Computed values

Ca on Hf's site next to interstitial Cu in monoclinic HfO2 in P21/c (charge 0, spin 1/2, about C1 symmetry, nucleus: Hf with 7 O at 2.00 to 2.27 Å, 3.74 Å from the atom with the most spin) was studied in DD-PBE0 on HSE06 geometries, where its spin density integrated over the atom's Voronoi cell equals 0.003 electrons.